DFT results

Within PET-OMat-S (machine-learned potential), AsCr₂Ga in P2₁ is found to have a volume per atom of 14.4 Å3/atom. Within GGA-PBEsol, pseudobrookite-type magnesium dititanate (at 3 gigapascals) is found to have a theoretical smallest valence-to-conduction band gap at the same k-point of 2.856 eV. When MgTi2O5 (pseudobrookite, Cmcm) at ambient pressure is measured, the band gap is 3.4 eV. Pb2ZrTiO6 in P4mm was studied in r²SCAN, where its theoretical band gap E_g equals 2.80 eV. AsGaInP in R3m (under biaxial strain of -1.5% in the (0001) plane) was studied in GFN1-xTB (tight binding), where its lowest q = 0 optical phonon frequency ν_opt (minus sign if imaginary) equals 31.68 cm⁻¹. Within r²SCAN, B₂Co₂K₂O₇ in P3̄1c is found to have a magnetization M of 0.00 Bohr magnetons per atom. Within r2SCAN+rVV10, GeNi₃PdSi₃ in Pm (-2% uniaxial strain parallel to [010]) is found to have a mean density of states in a window of roughly ±0.2 eV centred on E_F of 0.317 states/eV per atom. AsBrCuGa in I2₁2₁2₁ (+2.25% [100]/[010] shear strain) was studied in GGA-PBE, where its E(ε) − E(0) equals 1.162 meV atom⁻¹. Within PET-MAD-S 1.6 (machine-learned potential), Al₂As₂GaN in P3m1 is found to have a heat of formation of -0.41 eV atom⁻¹.